DFT results

Ti3RuCu2 [P4/mmm], neutral ruthenium vacancy, 24-atom cell
functional: r²SCAN
remark: doubtful
net spin magnetization integrated over the cell: 7.299 Bohr magnetons

Ca2Mn2CuNiAs4 [I212121]
functional: r²SCAN
formation energy from the elements: -0.63 eV/atom

Fe13Co2Pt [P4/mmm]
functional: optB88-vdW
density of states within about 0.4 eV of the Fermi energy: 0.790 states/eV per atom
degree of spin polarisation around EF: -12.01 %
maximum atom-resolved spin moment: 2.592 Bohr magnetons

Ag2Hg7P8Br6 [C2/m], palladium-on-silver substitution, 1 in 4
functional: r²SCAN
lattice parameter a: 12.87 Å
cell parameter along the b axis: 11.03 Å
c: 8.172 Å
average bond length at the dopant site (2 nearest neighbors): 2.402 Å
relative change in volume per atom: -0.313 %

BaCuPS4 [I-4], neutral phosphorus vacancy, 28-atom cell
functional: HSE06
calculated width of the largest electronic gap close to EF: 2.220 eV
calculated gap between the highest occupied and lowest unoccupied levels: 0.393 eV
net spin magnetization integrated over the cell: 1 Bohr magnetons
maximum atom-resolved spin moment: 0.328 Bohr magnetons

CsCl2 [I4/mmm], (100) facet, 9.4 Å film
functional: r²SCAN+SOC
surface energy per unit area: 0.24 J/m^2

Cs2NbBr2I4 [C2/m], (110) surface, 6.8 Å film
functional: TASK
workfunction: 3.59 eV

Ga3Al4N7 [C2/m], neutral Ga vacancy (site 2 of 2), 42-atom cell
functional: r²SCAN
net spin magnetization integrated over the cell: 2.997 Bohr magnetons
maximum atom-resolved spin moment: 0.278 Bohr magnetons

YScGa, film, in (100) orientation,, about 8 Å thick (on the ordered crystal's own axes), with Cd for the outermost Ga
functional: r²SCAN
density of states within about 0.2 eV of the Fermi energy: 1.312 states/eV per atom

Sc4TiN4 [I4/m], (100) surface, 3.5 Å film
functional: PET-OMat-S (machine-learned potential)
surface energy per unit area: 1.56 J/m^2

PtNi3GeSi3 [R3], cobalt-on-platinum substitution, 1 in 4
functional: r²SCAN
density of states within about 0.4 eV of the Fermi energy: 0.357 states/eV per atom

Ba3LaIn4 [P4/mmm]
functional: HSE06
atomic volume: 36.8 Å³/atom

V2In [I4/mmm], (100) surface, 7.9 Å film
functional: PBEsol
density of states within about 0.2 eV of the Fermi energy: 1.206 states/eV per atom

Ba2OsInO6 [Fm-3m], Na substituting for Ba, 1 in 6
functional: r²SCAN
remark: not the ground state
lattice parameter a: 8.194 Å
average bond length at the dopant site (12 nearest neighbors): 2.913 Å
relative change in volume per atom: -1.558 %

RhCu7 [Fm-3m], neutral N interstitial, 32-atom cell, Rh-rich
functional: r²SCAN
ΔEf: 1.55 eV

LaZrNi2Ge2 [P-3m1], (11-20) facet, 8.3 Å film
functional: rev-vdW-DF2
density of states within about 0.2 eV of the Fermi energy: 0.808 states/eV per atom

NbMo3C2N2 [P-6m2], neutral molybdenum vacancy (next to 3 C and 3 N), 32-atom cell, from the pure elements
functional: MACE-MPA-0 (machine-learned potential)
ΔEf: 2.11 eV

BaRuPF [P4/nmm]
functional: PBEsol
formation energy from the elements: -2.05 eV/atom

CaAuP [P63/mmc]
functional: AM05
calculated band-gap energy: 0.00 eV

V6IrGe [Pm-3], neutral iridium vacancy, 32-atom cell
functional: MVS
density of states within about 0.4 eV of the Fermi energy: 1.036 states/eV per atom

ordered GaTe0.25S0.75 [P3m1], neutral tellurium-on-gallium antisite (site 4 of 4), 32-atom cell
functional: rVV10
net spin magnetization integrated over the cell: 0.984 Bohr magnetons
maximum atom-resolved spin moment: 0.176 Bohr magnetons

anti-NiAs-type RhB, neutral rhodium vacancy, 32-atom cell
functional: r²SCAN
mean outward relaxation of the nearest neighbours around the defect: 0.029 Å
maximum change in position of a host atom: 0.071 Å

YScSe2 [R3m]
functional: PET-OMat-S (machine-learned potential)
elastic constant C44: 59.01 GPa
νH: 0.267
vL (polycrystal): 5.002 km s⁻¹
transverse wave speed cT in a polycrystalline solid: 2.822 km s⁻¹
Debye temperature ΘD from the average sound velocity: 331.3 K

TiCo2Al5 [I4/mmm], Ru substituting for Co, 1 in 8
functional: r²SCAN+rVV10
substitution energy E_sub: -0.16 eV

bcc Cr, (311) facet, 3.8 Å film
functional: PBEsol
remark: doubtful
surface energy per unit area: 3.60 J/m^2
measured: Cr (Im-3m): mean surface energy = 2.3 J/m² (at the melting point)

CsRbLi2SiO4 [P-1]
functional: SevenNet-0+D3(BJ) (machine-learned potential)
isotropic shear modulus μ (Hill approximation): 24.45 GPa
VRH Young's modulus: 62.82 GPa
frequency of the highest optical mode at Γ in the computed cell: 934.4 cm^-1
energy relative to the composition-weighted average of Rb2Li2SiO4 and Cs2Li2SiO4 in their P-1 forms: -4.128 meV/atom
νH: 0.285
vL (polycrystal): 4.502 km s⁻¹

CsAuTe2Se [C2/c]
functional: r²SCAN
harmonic mean of the directional hole effective masses: 0.758 m0

CsCdTlCl6 [P312], neutral chlorine vacancy, 27-atom cell
functional: r²SCAN
calculated width of the largest electronic gap close to EF: 2.039 eV
calculated gap between the highest occupied and lowest unoccupied levels: 0.502 eV

Ti2Pt2GaSb [I-42d]
functional: WC
remark: doubtful
CBM effective mass: 0.62 m0

FePt5Zn4 [P4/mmm]
functional: PBEsol
elastic constant C13: 176.7 GPa
elastic constant C33: 253.4 GPa
elastic constant C44: 95.68 GPa
maximum atom-resolved spin moment: 3.036 Bohr magnetons
νH: 0.334
vL (polycrystal): 4.487 km s⁻¹

Al3P2As [P21], silicon-on-phosphorus substitution (site 2 of 2), 1 in 16
functional: LDA
remark: doubtful
net spin magnetization integrated over the cell: 0.247 Bohr magnetons
maximum atom-resolved spin moment: 0.094 Bohr magnetons

MgLaSc2Pd4 [R-3m]
functional: PBEsol
bulk modulus K: 84 GPa